crystal & system & theory & remark & Ga 2p BE shift vs. mean Ga BE of the defect-free film [eV] \\
\hline
InGaZnO$_{4}$ with an amorphous structure & Ga atom (with a share of the trapped electrons; neighbours O at 1.92, 1.93 and 1.96 Å; nearest metal Zn at 2.49 Å; 1.6 Å from the defect) at an O vacancy holding one H (charge -1; as H on metal; the missing O was bonded to 2 Ga and 1 Zn; nearest metals Ga at 1.6 Å, Zn at 1.6 Å, Ga at 1.9 Å, Zn at 3.6 Å and Ga at 3.8 Å) & LAK ΔSCF on r2SCAN geometries & not checked against measurements; a learned potential made the glass; metals trap two of the electrons, and in HSE06 such forms are almost never as stable as charge +1; includes a lasting rearrangement of the glass; without the cell's charged background, about 0.2 eV higher per unit of positive charge & -0.47 \\